In3ZnAsTe4 (space group #1); r2SCAN+rVV10; d_NN(Zn–As) 2.46 Å; d_NN(In–As) 2.62 Å; d_NN(Zn–Te) 2.65 Å; d_NN(In–Te) 2.80 Å
UAgCsS3 (space group #63); r2SCAN+rVV10; d_NN(Ag–S) 2.47 Å; d_NN(U–S) 2.75 Å; d_NN(Cs–S) 3.50 Å
CuCaF4 (space group #140); DFT-r2SCAN; d_NN(Cu–F) 1.89 Å; d_NN(Ca–F) 2.35 Å
Ru2PrP2 (space group #139); DFT-r2SCAN; d_NN(Ru–P) 2.32 Å; d_NN(Pr–P) 3.22 Å
NaZnZr2F11 (space group C2/m); DFT-r2SCAN; d_NN(Zr–F) 1.95 Å; d_NN(Zn–F) 2.01 Å; d_NN(Na–F) 2.20 Å
BeZnSe2 (space group #33); DFT-r2SCAN; d_NN(Be–Se) 2.23 Å; d_NN(Zn–Se) 2.44 Å
α-ZrBaF6; DFT-r2SCAN; d_NN(Zr–F) 2.00 Å; d_NN(Ba–F) 2.66 Å
CrAsO4 (space group #74); r2SCAN+U; d_NN(As–O) 1.65 Å; d_NN(Cr–O) 1.96 Å